Q: What does harmonic transition-state theory on optB88-vdW//rev-vdW-DF2 give for the reaction HCOOH* → HCOO* + H* on Ru(0001) precovered with 2.0 CH2CHCHCH2 per nm² (1.02 nm² cell) (remark: the same calculation in rev-vdW-DF2 missed its lab check on clean surfaces' barriers; any barrier to entering the layer is left out)?
A: The log10 of the reaction probability per collision from the gas (300 °C, if the layer doesn't block it) is 0.0.

Task: estimate the optB88-vdW//rev-vdW-DF2 result for the surface reaction ZrF<sub>3</sub>* → ZrF<sub>2</sub>* + F* over ZrSi<sub>2</sub>(021), Si-terminated, axes c < a < b (remark: the same calculation in rev-vdW-DF2 missed its lab check).
Answer: activation barrier from the adsorbed reactant 0.97 eV

Q: What does RPBE//rev-vdW-DF2 give for the dissociation of adsorbed Si<sub>3</sub>H<sub>8</sub> into adsorbed SiH<sub>3</sub>SiH<sub>2</sub> and SiH<sub>3</sub> on the Ni/Si-terminated NiSi(111) surface bearing 6.9 Cl atoms per nm² (periodic surface cell of 1.16 square nanometres) (remark: it binds differently on the clean surface)?
A: The energy of the transition state less that on the clean surface, both relative to the gas is 2.09 eV.

Task: estimate the optB86b-vdW result for a bilayer of GaSe-type Ga2SSe (S-Ga-Ga-Se from the bottom) on SnS2 in AbC CaaC stacking (registry given bottom first, anions in caps, strained to a shared lattice constant a) (remark: not checked against measurements).
Answer: electrostatic potential step (vacuum above minus below) 285.1 mV

Task: estimate the DFT-r2SCAN result for an O vacancy with added N near the interface of orthorhombic Hf<sub>0.5</sub>Zr<sub>0.5</sub>O<sub>2</sub>(100) on amorphous SiO<sub>2</sub> (located 0.7 Å inside the orthorhombic Hf<sub>0.5</sub>Zr<sub>0.5</sub>O<sub>2</sub> layer from interface 1) (remark: one site in one model; a lower state of another sort isn't counted; the defect moves or rebonds away from this site; includes a wider rearrangement of the stack; its depth differs with its charge; not checked against measurements).
Answer: binding energy (positive if bound) relative to a free N atom (Fermi level at the VBM of orthorhombic Hf0.5Zr0.5O2) 5.83 eV

Task: estimate the binary-encounter-Bethe (BEB) theory on G0W0 levels//ωB97X-D3(BJ) result for gaseous GeCl2(NH3) (name: amminedichlorogermanium) (remark: not checked against measurements).
Answer: total electron-impact ionization cross section at 70 eV 14.4 Å², total electron-impact ionization cross section at 100 eV 13.6 Å², total electron-impact ionization cross section at 200 eV 10.3 Å², total electron-impact ionization cross section at 500 eV 5.82 Å² and total electron-impact ionization cross section at 1000 eV 3.47 Å²

Q: What does rev-vdW-DF2 with HSE06 band edges give for Ag on Nb's site in B-Nb2O5 [C2/c] (with the pure elements as reservoirs) (remark: not checked against measurements)?
A: The formation energy with Fermi level in mid gap is 11.32 eV and the most stable charge with Fermi level in mid gap is -2 e.

Q: What does DD-PBE0 on HSE06 geometries give for Hf<sub>Al</sub>-La<sub>Al</sub> in sapphire (aluminum(III) oxide) (charge +2, spin 1/2, about C1 symmetry, nucleus: Hf with 6 O at 1.99 to 2.08 Å, part of the defect, 5.39 Å from the atom with the most spin)?
A: The net spin on the atom (in its Voronoi cell) is 0.000 electrons.

Task: estimate the r²SCAN on HSE06 geometries result for S on O's site next to Y on Hf's site in monoclinic HfO2 [P21/c] (charge 0, spin 1/2, on the O site with 3 Hf at a mean 2.08 Å, about C1 symmetry, nucleus: O with 3 Hf at 2.06 to 2.24 Å and 1 S at 2.35 Å, 2.35 Å from the atom with the most spin) (remark: this charge is never the stable one).
Answer: quadrupole coupling eQVzz/h of ¹⁷O -3.08 MHz and net spin on the atom (in its Voronoi cell) 0.273 electrons

Q: What does r²SCAN+rVV10 give for antipolar orthorhombic Pbca ZrO<sub>2</sub> with a neodymium cation fraction of 6.25% and a compensating oxygen-vacancy concentration of 1.56% of O sites (ε<sub>xx</sub> = ε<sub>yy</sub> = -2% referred to the polar phase's (111) plane, this phase's own lowest-energy orientation, one SQS realization, Zr<sub>30</sub>Nd<sub>2</sub>O<sub>63</sub>) (remark: not checked against measurements)?
A: The energy relative to the polar Pca21 film is -5.6 meV per formula unit.

Task: estimate the r²SCAN+rVV10 result for the band of the bend of OH bonded to Si (the lower in wavenumber of 2 such; 2 modes per cell) at the reacting site before the step Al-O-H* + HfCl4 → Al-O-HfCl3* + HCl (earlier: AlMe3 monomer binds at O-H and loses Me as CH4, then H2O replaces the grafted group's Me with OH, releasing CH4 (twice)) on (101) surface of α-cristobalite SiO<sub>2</sub> with 4.9 Q³ silanols/nm² (slab model with a cell area of 1.6 nm²) (remark: not checked against measurements; less sure, as it couples to atoms that were held).
Answer: infrared intensity (per cell, field normal to the surface) 51 km/mol

Task: estimate the r²SCAN (VASP) result for Li interstitial at the I3 (T2) stacking fault on (0001) in elemental silicon [P6<sub>3</sub>/mmc] (net charge +1 e).
Answer: Bader charge of Li (on the lowest site in or beside the fault) 0.9 e, shortest Li-Si distance (on the lowest site in or beside the fault) 2.561 Å, Bader charge of Li (far from the fault) 0.9 e and shortest Li-Si distance (far from the fault) 2.555 Å

Q: What does HISS give for the oxygen vacancy near the interface between nitrided SiO<sub>2</sub> and the polar faces of 4H-SiC (2.0 Å into the amorphous SiO2 from interface 1, the Si face, (0001), of 4H-SiC against nitrided SiO2, at a site bonded to 2 Si, Fermi level at the VBM of 4H-SiC, against O2 molecules) (remark: one site in one model; the carrier is trapped on other atoms nearby; its rebonding leaves an atom further out short of a bond; not checked against measurements)?
A: The formation energy (charge +1) is 3.47 eV.

Task: estimate the HSE06 on r²SCAN geometries result for Fe substituting for Al at the As core of a 90° Shockley partial in aluminium arsenide [F-43m] (Burgers vector 1/6⟨112⟩, line along ⟨110⟩, glide plane (111), core structure: glide set, with the double-period reconstruction, one defect per 16.1 Å of line) (remark: not checked against measurements).
Answer: most stable charge state (at the core, Fermi level at mid-gap) -1 e, most stable charge state (in the bulk, Fermi level at mid-gap) -1 e and transition level above the bulk valence band (0/-1, in the bulk) 0.82 eV

Task: estimate the DFT-r2SCAN result for titanium disilicide [P6<sub>2</sub>22] (C40 crystal, stretched in the [0001] direction, cell otherwise free to relax).
Answer: distance between the Si-Si neighbours that the load stretches most (at 0% tensile strain) 2.552 Å, distance between the Si-Si neighbours that the load stretches most (at 1% tensile strain) 2.570 Å, distance between the Si-Si neighbours that the load stretches most (at 2.5% tensile strain) 2.598 Å, distance between the Si-Si neighbours that the load stretches most (at 5% tensile strain) 2.645 Å, distance between the Si-Si neighbours that the load stretches most (at 7.5% tensile strain) 2.692 Å and distance between the Si-Si neighbours that the load stretches most (at 10% tensile strain) 2.739 Å

Q: What does RPBE on rescaled r²SCAN geometries give for a pair of substitutional Zr and S atoms on the Cu sublattice of copper [Fm-3m] (108-site cell, d = 2.56 Å (sites 2.53 Å apart), no host neighbours in common) (remark: the same calculation in r2SCAN missed its lab check on indium's pairs in Cu and Ag)?
A: The binding energy (positive if they attract) is 0.470 eV.

Task: estimate the HSE06 on r²SCAN geometries result for an O atom (bonded to 1 In and 2 Ga; 3.34 Å from the defect) at interstitial H (charge -1; as a hydroxyl; nearest metals In at 2.3 Å, Ga at 2.5 Å, Ga at 2.6 Å, Ga at 2.7 Å and Zn at 3.0 Å) in amorphous multicomponent oxide with In, Ga and Zn cations in a mole ratio of 2:3:1 (remark: such values missed their lab check; a learned potential made the glass; metals trap two of the electrons, and in HSE06 such forms are almost never as stable as charge +1; includes a lasting rearrangement of the glass).
Answer: quadrupole coupling C_Q of ¹⁷O 5.15 MHz

Task: estimate the DFT-HSE06 result for O_i defect in amorphous In-Ga-Zn oxide, cation ratio In:Ga:Zn = 3:1:1 (site hosting a peroxo group at defect charge 0, one O having In neighbors at 2.23 and 2.26 Å, its partner In at 2.08 Å and Ga at 2.14 Å) (remark: a learned potential made the glass; not checked against measurements, and a related check on crystals missed; one site in one model; includes a lasting rearrangement of the glass).
Answer: transition level above valence band (0/-2) 1.95 eV

Q: What does HSE06 ΔSCF give for an added F atom (bonded to 1 Si at 1.61 Å; 0.6 Å into the amorphous SiO2 from the interface) at a Si dangling bond (backed by three Si, a model of the Pb1 centre) with added F (charge 0; at the interface) in a stack of SiO2 on Si(001) (remark: atoms' shifts narrowly missed their lab check; one small model of the interface)?
A: The core-level F 1s binding energy (from the valence band maximum of Si, calibrated to one measured line) is 684.97 eV.

Task: estimate the PBEsol ΔSCF on r²SCAN+rVV10 geometries result for an O atom (in CH3O; bonded to C, and to Si of the surface) of reacted HCHO (turned into CH3O (with H from the slab, on Si)) on Si<sub>0.5</sub>Ge<sub>0.5</sub>(100)-(2×1):H with one H per dimer atom (coverage 0.82 × 10¹⁴ cm⁻²) (remark: one random arrangement of the alloy; other products may be lower).
Answer: core-level O 1s binding energy (from the vacuum level of the adsorbate-free surface, calibrated to one measured line) 536.47 eV

Q: What does PBEsol on HSE06 geometries give for C on N's site next to S on N's site in wurtzite AlN [P63mc] (charge +1, spin 1/2, about Cs symmetry, nucleus: Al with 2 N at 1.84 Å, 1 C at 1.94 Å and 1 S at 2.30 Å, 1.94 Å from the atom with the most spin) (remark: the isotropic part lacks core polarization)?
A: The isotropic ²⁷Al hyperfine coupling a is 34.1 MHz and the axial ²⁷Al hyperfine coupling b (A∥ = a + 2b) is 7.97 MHz.

Task: estimate the PBEsol on HSE06 geometries result for Ni on Ti's site in anatase TiO2 [I41/amd] (charge +2, spin 1, about C2 symmetry) (remark: a lower, rearranged state exists).
Answer: net spin on all the Ni atoms 0.24 electrons, net spin on all the O atoms 1.82 electrons and net spin on all the Ti atoms -0.06 electrons

Q: What does DFT-r2SCAN give for a Zn atom (neighbours O at 1.97, 1.99 and 2.06 Å; H at 1.63 Å; nearest metal Zn at 2.81 Å; 1.63 Å from the defect) at interstitial H (charge -1; as H on metal; nearest metals Zn at 1.6 Å, Zn at 1.7 Å, Zn at 2.8 Å, Zn at 2.8 Å and Ga at 3.0 Å) in amorphous multicomponent oxide with In, Ga and Zn cations in a mole ratio of 2:1:3 (remark: not checked against measurements; a learned potential made the glass; usually not the lowest form at this charge; without the cell's charged background, about 0.2 eV higher per unit of positive charge; with the core hole its sign may differ)?
A: The initial-state Zn 1s binding-energy shift (relative to its element's mean in the defect-free film) is 0.47 eV and the initial-state Zn 1s binding-energy shift (relative to the same atom without the defect) is 0.25 eV.

Task: estimate the DFT-r2SCAN result for an As DB (AsGaIn back-bonded) near Al<sub>2</sub>O<sub>3</sub>/In<sub>0.5</sub>Ga<sub>0.5</sub>As(001) with As termination (1.4 Å into the In0.5Ga0.5As from interface 2, the lower As-terminated (001) face of In0.5Ga0.5As against Al2O3, total charge 0, reaction: among the atoms of As-Cl + H2O, a step that breaks As-Cl, Al-O, Al-O and O-H and forms As-O, O-H, O-Al, Al-Cl and Al-O) (remark: one path at one site in one model; a more direct path may be much lower; an end point may not be fully relaxed; more than one step, with one saddle converged; not checked against measurements).
Answer: energy of the transition state relative to the neutral passivated site alone and H2O in the gas 1.12 eV

Task: estimate the rev-vdW-DF2 result for the reaction Ni(Me-amd)2* → Ni(Me-amd)* + Me-amd* on Al-terminated NiAl(100) (Me-amd: N,N'-dimethylacetamidinate) (remark: this method missed its lab check).
Answer: activation barrier from the adsorbed reactant 0.22 eV and energy of the transition state relative to the gas-phase reactant -6.10 eV

Q: What does r²SCAN+rVV10 give for an unsupported 8-cation-layer (101) slab cleaved from ferroelectric o-ZrO<sub>2</sub> (Pca21) (P ∥ c, 1 × (3 O → 2 N) on each face per 37 Å² cell, ± faces defined by the as-cut P) (remark: not checked against measurements; the film left that phase as it relaxed, and what it became depends on the search)?
A: The vacuum level at the polarization's positive face minus that at its negative face is 0.01 eV.

Task: estimate the r²SCAN molecular dynamics result for the recoil ejection of SiF2 from the surface of initially bare β-Si3N4(10-10), then modified (added HF: 6.8 per nm²) (one run with SiF<sub>2</sub> recoiling as a unit at an initial 13.9 eV along the outward normal, bound to the surface by 2 Si–N bonds, its Si starting 2.26 Å below the uppermost atom, 1.32 nm² supercell at 0 K).
Answer: gain in potential energy (at 8.44 fs) 2.03 eV, gain in potential energy (at 17.39 fs) 4.93 eV, gain in potential energy (at 30.89 fs) 8.84 eV, gain in potential energy (at 50.39 fs) 10.82 eV, gain in potential energy (at 80.39 fs) 10.75 eV and gain in potential energy (at 113.39 fs) 10.07 eV

Task: estimate the PBEsol on r²SCAN+rVV10 geometries result for a short-circuited metal-insulator-metal stack (metal: Mo(110), insulator: wurtzite Al<sub>0.67</sub>Sc<sub>0.33</sub>N(0001)) (8 cation planes thick, ordered alloy with zigzag chains of the rarer cation, bcc Mo strained to fit the film, abrupt single-domain model, with 1 N removed and 1 O added for each outermost cation at its top interface, polarized toward the top interface) (remark: the same calculation in HSE06 missed its lab check).
Answer: electron barrier (interface that the polarization points away from) 0.64 eV, electron barrier (interface that the polarization points toward) 0.66 eV, hole barrier (interface that the polarization points away from) 2.07 eV and hole barrier (interface that the polarization points toward) 2.05 eV

Q: What does RPBE//rev-vdW-DF2 give for the reaction Sc(MeCp)3* → Sc(cyclo[C(CH2)CHCHCHCH])(MeCp)2* + H* on Al/Sc-terminated Al3Sc(111) precovered with 2.5 CH3CH(CH2)CH3 per nm² (periodic surface cell of 2.03 square nanometres) (remark: the surface itself rearranges; the layer rearranges into a higher form than its reference, and a lower one may exist)?
A: The energy of the transition state less that on the clean surface, both relative to the gas is 1.38 eV.

Q: What does r²SCAN+rVV10 give for HfO<sub>2</sub> (Pbcn, SG 60) with gadolinium at 6.25% of cation sites, charge neutrality being kept by oxygen vacancies at 1.56% of oxygen sites (ε<sub>xx</sub> = ε<sub>yy</sub> = -2% referred to the polar phase's (001) plane, this phase's own lowest-energy orientation, one SQS realization, Hf<sub>30</sub>Gd<sub>2</sub>O<sub>63</sub>) (remark: not checked against measurements)?
A: The shortest edge of the pseudocubic cell is 4.936 Å, the middle edge of the pseudocubic cell is 5.146 Å and the longest edge of the pseudocubic cell is 5.670 Å.

Task: estimate the HSE06 on r²SCAN+rVV10 geometries result for antipolar orthorhombic Pbca Hf<sub>0.5</sub>Zr<sub>0.5</sub>O<sub>2</sub> with 3.12% uncompensated O vacancies on the O sites (ε<sub>xx</sub> = ε<sub>yy</sub> = -2% referred to the polar phase's (001) plane, this phase's own lowest-energy orientation, one SQS realization, Hf<sub>16</sub>Zr<sub>16</sub>O<sub>62</sub>) (remark: not checked against measurements).
Answer: energy relative to the polar Pca21 film -43.3 meV per formula unit

Task: estimate the r²SCAN on HSE06 geometries result for C on O's site next to F on O's site in HfZrO4 [Pc] (polar orthorhombic phase, Hf and Zr in alternate (001) planes, charge 0, spin 1/2, on the O site with 1 Hf and 2 Zr at a mean 2.11 Å and the O site with 2 Hf and 2 Zr at a mean 2.19 Å, about C1 symmetry, nucleus: O with 2 Zr at 2.13 to 2.25 Å and 2 Hf at 2.15 to 2.25 Å, 2.55 Å from the atom with the most spin) (remark: this charge is never the stable one).
Answer: quadrupole coupling eQVzz/h of ¹⁷O -1.21 MHz and net spin on the atom (in its Voronoi cell) 0.060 electrons